Simulation summary

PET-MAD-S 1.6 (machine-learned potential) predicts that the (100) surface of ZrSiS (P4/nmm) (3.5 Å film) has a specific surface energy of 1.02 J/m2.